Calculated properties

DFT (LDA) run on InScZnO4 (R3m), (0001) biaxial strain, ε∥ = +2%, ε⊥ = 0 (remark: doubtful) finished: hole effective mass (harmonic mean over directions) = 0.766 m_0
DFT-PBE run on TaWSe4, sheet, +4.8% uniaxial strain along a shortest lattice vector finished: workfunction = 5.33 eV